First-principles data

| formula | space group | theory | remark | ΔEf [eV atom⁻¹] | experimental value |
|---|---|---|---|---|---|
| Pt₂Mo₂SeTe₇ | Pm | rVV10 | - | -0.19 | - |
| Ge₃Si | P-4m2 | GGA-PBEsol | - | 0.01 | - |
| Gd3GaP3 | Pnma | PBE+U | - | -1.08 | - |
| stannite Cu2MnSnSe4 | I-42m | RPBE | doubtful: it includes the strain energy of another functional's geometry | -0.27 | - |
| Ga3PAsSb | Cm | r²SCAN | doubtful: it includes the strain energy of another functional's geometry | -0.35 | - |
| PbZn₄Se₅ | Imm2 | LDA | - | -0.54 | - |
| Pt3Ni3Sn2 | P-4m2 | PET-OMat-S (machine-learned potential) | - | -0.31 | - |
| In₂Al₂SbAs₃ | R3m | LDA | - | -0.24 | - |
| Cu₂PbGeO₄ | P-3m1 | MACE-MPA-0 (machine-learned potential) | - | -0.90 | - |
| aluminium nitride | P6₃/mmc | r2SCAN+rVV10 | doubtful: it includes the strain energy of another functional's geometry | -1.42 | AlN (hexagonal, P63mc): formation enthalpy -318 kJ/mol (298.15 K) |
| calcite-type InBO3 | R-3c | GGA-PBEsol | - | -2.13 | - |
| W₂MoO₉ | Cmmm | rSCAN | doubtful: it includes the strain energy of another functional's geometry | -2.21 | - |
| lithium vanadium disulfide | C2/m | vdW-DF-cx | doubtful: it includes the strain energy of another functional's geometry | -1.37 | - |
| HfVN2 | Pmmn | vdW-DF-C09 | - | -1.83 | - |
| Au₂InSn | P4/mmm | PET-OMat-S (machine-learned potential) | doubtful: it relaxed to a cell whose proportions differ from the given one's by over 8% | -0.09 | - |
| RuPdNi₂Si₄ | Pm | GGA-PBEsol | - | -0.61 | - |
| ScBa₂NbO₆ | P4/mmm | MACE-MPA-0 (machine-learned potential) | - | -3.17 | - |
| Hf2GeSiO8 | I-4m2 | GGA-PBEsol | - | -3.01 | - |
| CoFe₃B₄ | Pm | revPBE | doubtful: it includes the strain energy of another functional's geometry | -0.32 | - |
| Ba₂Ta₂O₇ | Fd-3m | revPBE | doubtful: it includes the strain energy of another functional's geometry | -2.85 | - |
| SiZr₃O₈ | R-3m | r²SCAN | doubtful: it includes the strain energy of another functional's geometry | -3.21 | - |
| K₂CdSiSe₄ | I-4 | LDA | doubtful: it includes the strain energy of another functional's geometry | -0.81 | - |
| Pb2SSe | P4/nmm | rev-vdW-DF2 | - | -0.61 | - |
| Fe₂Ni | I4/mmm | GGA-PBE | - | -0.01 | - |